Calculated properties

| Compound | System | Functional | Remark | Energy barrier for hopping into an adjacent Pd vacancy [eV] |
|---|---|---|---|---|
| Nb atom occupying an Pd site in amorphous Pd$_{80}$Si$_{20}$ | sample mean, one value per site | RPBE on r2SCAN geometries | not checked against measurements; a learned potential made the glass; other atoms move most in some hops; some hops end in hardly any well; sites were chosen for an easy hop of the host's atom | 0.35 |